Calculated properties

crystal, symmetry, case, method, remark, result
TiTa3Nb2C3, No. 156, -, PBEsol, -, formation enthalpy -0.62 eV/atom
W3Te4, No. 176, uniaxial strain ε = +1.5% along [1-100], PET-OMat-S (machine-learned potential), -, wavenumber of the lowest-lying optical phonon at the Brillouin zone centre (negative if imaginary) 44.72 cm-1
Cr2NiPt5, No. 139, -, r2SCAN, -, density 16.54 g/cm³; mean NN distance 2.716 Å; lattice parameter a 5.477 Å; cell parameter along the c axis 7.618 Å; Pt–neighbour distance averaged over the 12 closest atoms 2.724 Å; Ni–neighbour distance averaged over the 12 closest atoms 2.724 Å
In2Al2As3Sb, No. 38, -, r2SCAN, -, "wavenumber of the lowest-lying optical phonon at the Brillouin zone centre (negative if imaginary) 40.08 cm-1; Tr(κL)/3 at 300 K 17.85 W/mK; κl,avg (300 K, no isotope scattering) 17.94 W/mK"
ZrPt2Se5Te, No. 8, -, r²SCAN+D3(BJ), without LO-TO splitting, highest Γ-point phonon frequency 265 cm-1
Ga2Al4P3Sb3, No. 156, -, PBEsol, -, Hill-averaged shear modulus GH 32.82 GPa; E_Hill 83.98 GPa; elastic stiffness c11 107.3 GPa; elastic stiffness c12 43.08 GPa; elastic stiffness c13 32.78 GPa; elastic stiffness c33 140.8 GPa
CaAg2Ga3, No. 191, using the CaCu2Ga3 cell parameters, LDA, -, computed bandgap energy 0.00 eV
NbPt3, Pm-3m, -, HSE06, -, DOS within ~0.2 eV of EF 1.078 states/eV per atom; average band velocity magnitude at EF 3.127 10⁵ m/s; Hill-averaged shear modulus GH 65.51 GPa; E_Hill 182.1 GPa; elastic stiffness c11 368.8 GPa; elastic stiffness c12 230.2 GPa